{"formula": "trigonal K₂NaH₃ (potassium sodium hydride)", "sg": "P3̄m1", "xc": "DFT-r2SCAN", "electron effective mass [electron masses]": 0.54}
{"formula": "monoclinic LiYAs₂O₇", "sg": "C2", "xc": "DFT-r2SCAN", "hole mass (along b) [m_e]": 2.8, "hole mass (at 7° from the normal to the ab plane) [m_e]": 3.7, "hole mass (at 7° from a) [m_e]": 9.9}
{"formula": "monoclinic ScPd₂Au₂ intermetallic", "sg": "C2/m", "xc": "DFT-r2SCAN", "electrons per atom (filled shells, Sc 3d)": 1.7, "band centre from the Fermi level (filled shells, Sc 3d) [eV]": -2.76, "electrons per atom (filled shells, Pd 4d)": 9.4, "band centre from the Fermi level (filled shells, Pd 4d) [eV]": -2.61, "electrons per atom (filled shells, Au 5d)": 9.7, "band centre from the Fermi level (filled shells, Au 5d) [eV]": -4.62}
{"formula": "orthorhombic Sr₆Zn₂In intermetallic", "sg": "Immm", "xc": "DFT-r2SCAN", "magnetic moment [μB per atom]": 0.01}
{"formula": "monoclinic ordered In₁.₇₅Ga₀.₂₅Bi", "sg": "C2/m", "xc": "r2SCAN+rVV10", "electrons per atom (filled shells, In 5s)": 1.3, "band centre from the Fermi level (filled shells, In 5s) [eV]": -4.86, "electrons per atom (filled shells, In 5p)": 1.7, "electrons per atom (filled shells, Ga 4s)": 1.3, "band centre from the Fermi level (filled shells, Ga 4s) [eV]": -6.10, "electrons per atom (filled shells, Ga 4p)": 1.9}
{"formula": "monoclinic Ag₅TeO₅", "sg": "C2/m", "xc": "DFT-r2SCAN", "magnetic moment [μB per atom]": 0.00}
{"formula": "YCI", "sg": "C2/m", "xc": "r2SCAN+rVV10", "remark": "metallic, and in good metals electrons carry most of the heat", "bulk over shear modulus": 1.89, "longitudinal sound speed [km/s]": 3.23, "transverse sound speed [km/s]": 1.80, "mean sound speed [km/s]": 2.00, "Debye temperature [K]": 205, "minimum lattice thermal conductivity [W/(m K)]": 0.45}
{"formula": "monoclinic Ba₂Ir₂Sn₂B (barium iridium tin boride)", "sg": "C2/m", "xc": "DFT-r2SCAN", "mean Bader basin volume (Ba) [Å³]": 28.0, "mean Bader basin volume (Ir) [Å³]": 28.7, "mean Bader basin volume (Sn) [Å³]": 29.5, "mean Bader basin volume (B) [Å³]": 11.2}